Computed values

vitreous GeSe, reaction Ge-Se + H2O → Ge-OH + H-Se of one molecule with one Ge-Se bond, at one 2.43 Å bond picked for a low transition state, with the attacked Ge bonded to 2 Se and 2 Ge, and the leaving Se to 2 Ge at an angle of 94° to the bond, in the product by r²SCAN+rVV10 (remark: a learned potential made the glass) -> distance from the attacked Ge to the leaving Se 3.84 Å, distance from the attacked Ge to the molecule's O 1.89 Å, distance from the molecule's O to the transferred H 2.67 Å, distance from the leaving Se to the transferred H 1.48 Å